First-principles data

We ran r2SCAN+rVV10 with independent particles and HSE06's gap on OsSi4P4 (P1, triclinic) (gap: HSE06, wavelength: 589, thickness: 500) and found that its IPA optical dielectric constant is 12.14.
When ThTeF2 (Pmmn, orthorhombic) (gap: HSE06, wavelength: 500, thickness: 500) is calculated with r2SCAN+D4 with independent particles and HSE06's gap, the IPA optical dielectric constant is 6.78.
We ran r2SCAN with independent particles and HSE06's gap on Ruddlesden-Popper SrLa2Al2O7 (I4/mmm) (gap: HSE06, wavelength: 589, thickness: 500) and found that its IPA optical dielectric constant is 3.82.
When wurtzite BAs (P63mc) (gap: HSE06, wavelength: 589, thickness: 500) is calculated with r2SCAN with independent particles and HSE06's gap, the IPA optical dielectric constant is 8.51.